Computed values

At the r²SCAN+rVV10 level, GaCl3 adsorbed on Cl-terminated Si(100)-(2×1) with one Cl per dimer atom (associative (non-dissociative) adsorption at 0.85 nm⁻²) shows a shortest bond length between an Ga atom of the adsorbate and an Cl atom of the surface of 2.80 Å and a largest adsorption-induced change in Ga-Cl bond length of 0.016 Å.